Simulation summary

Li2LuInO4 (space group I-4m2) was studied in PBEsol, where its elastic stiffness constant C<sub>13</sub> equals 73.30 GPa, its elastic stiffness constant C<sub>33</sub> equals 70.00 GPa, its elastic stiffness constant C<sub>44</sub> equals 70.49 GPa, its G<sub>VRH</sub> equals 51.00 GPa and its Young's modulus (Voigt–Reuss–Hill average) equals 131.1 GPa.